Simulation summary

We ran r2SCAN meta-GGA on Al6Ru5 (Immm) and found that its 4d-projected local density of states at the Fermi level per eV per ruthenium atom is 1.08 and its 3p-projected local density of states at the Fermi level per eV per aluminum atom is 0.18. We ran r2SCAN meta-GGA on MgRu4Sn3 (I4/mmm) and found that its 4d-projected local density of states at the Fermi level per eV per ruthenium atom is 0.43, its 5s-projected local density of states at the Fermi level per eV per tin atom is 0.014 and its 5p-projected local density of states at the Fermi level per eV per tin atom is 0.11. We ran r2SCAN+rVV10 on LaPTe (Pnma) and found that its 5d-projected local density of states at the Fermi level per eV per lanthanum atom is 0.017, its 4f-projected local density of states at the Fermi level per eV per lanthanum atom is 0.012, its 3p-projected local density of states at the Fermi level per eV per phosphorus atom is 0.083, its 5s-projected local density of states at the Fermi level per eV per tellurium atom is 0.002 and its 5p-projected local density of states at the Fermi level per eV per tellurium atom is 0.040. When MnNi6Pt5 (Cmmm) is calculated with r2SCAN meta-GGA, the 3d-projected local density of states at the Fermi level per eV per manganese atom is 0.24, the 3d-projected local density of states at the Fermi level per eV per nickel atom is 1.28 and the 5d-projected local density of states at the Fermi level per eV per platinum atom is 0.63. We ran r2SCAN+rVV10 on zinc-blende HgSe (F-43m) and found that its 5d-projected local density of states at the Fermi level per eV per mercury atom is 0.002 and its 4p-projected local density of states at the Fermi level per eV per selenium atom is 0.013. We ran r2SCAN meta-GGA on CrMnPt2 (Pmmm) and found that its 3d-projected local density of states at the Fermi level per eV per chromium atom is 0.82, its 3d-projected local density of states at the Fermi level per eV per manganese atom is 0.21 and its 5d-projected local density of states at the Fermi level per eV per platinum atom is 0.42. We ran r2SCAN meta-GGA on Pd4Au3Al2 (C2/m) and found that its 4d-projected local density of states at the Fermi level per eV per palladium atom is 0.23, its 5d-projected local density of states at the Fermi level per eV per gold atom is 0.097 and its 3p-projected local density of states at the Fermi level per eV per aluminum atom is 0.34. We ran r2SCAN meta-GGA on Au3Cu4Ga2 (C2/m) and found that its 3d-projected local density of states at the Fermi level per eV per copper atom is 0.093, its 5d-projected local density of states at the Fermi level per eV per gold atom is 0.081, its 4s-projected local density of states at the Fermi level per eV per gallium atom is 0.095 and its 4p-projected local density of states at the Fermi level per eV per gallium atom is 0.36. When Ga3InLa2Pt4 (P-4m2) is calculated with r2SCAN meta-GGA, the 4p-projected local density of states at the Fermi level per eV per gallium atom is 0.60. We ran r2SCAN meta-GGA on Zr2RhCu (P21/m) and found that its 4d-projected local density of states at the Fermi level per eV per zirconium atom is 0.76, its 4d-projected local density of states at the Fermi level per eV per rhodium atom is 0.17 and its 3d-projected local density of states at the Fermi level per eV per copper atom is 0.088. When AlCaIn2Pd4 (R-3m) is calculated with r2SCAN meta-GGA, the 3d-projected local density of states at the Fermi level per eV per calcium atom is 0.27, the 4d-projected local density of states at the Fermi level per eV per palladium atom is 0.19, the 5s-projected local density of states at the Fermi level per eV per indium atom is 0.081, the 5p-projected local density of states at the Fermi level per eV per indium atom is 0.38 and the 3p-projected local density of states at the Fermi level per eV per aluminum atom is 0.23. We ran r2SCAN meta-GGA on BaCu12Si6 (R-3m) and found that its 5d-projected local density of states at the Fermi level per eV per barium atom is 0.29, its 3d-projected local density of states at the Fermi level per eV per copper atom is 0.10 and its 3p-projected local density of states at the Fermi level per eV per silicon atom is 0.45. We ran r2SCAN meta-GGA on Ca3Ge2In3Ni (P-62m) and found that its 3d-projected local density of states at the Fermi level per eV per calcium atom is 0.17, its 3d-projected local density of states at the Fermi level per eV per nickel atom is 0.16, its 5s-projected local density of states at the Fermi level per eV per indium atom is 0.042, its 5p-projected local density of states at the Fermi level per eV per indium atom is 0.24, its 4s-projected local density of states at the Fermi level per eV per germanium atom is 0.005 and its 4p-projected local density of states at the Fermi level per eV per germanium atom is 0.28. When CoIr2Pd (R-3m) is calculated with r2SCAN meta-GGA, the 3d-projected local density of states at the Fermi level per eV per cobalt atom is 1.23, the 5d-projected local density of states at the Fermi level per eV per iridium atom is 1.15 and the 4d-projected local density of states at the Fermi level per eV per palladium atom is 1.09. When SrAu3Al2 (Pnma) is calculated with r2SCAN meta-GGA, the 4d-projected local density of states at the Fermi level per eV per strontium atom is 0.55, the 5d-projected local density of states at the Fermi level per eV per gold atom is 0.079 and the 3p-projected local density of states at the Fermi level per eV per aluminum atom is 0.44. When hR24-WB3 (R-3m) is calculated with r2SCAN meta-GGA, the 5d-projected local density of states at the Fermi level per eV per tungsten atom is 0.18 and the 2p-projected local density of states at the Fermi level per eV per boron atom is 0.052.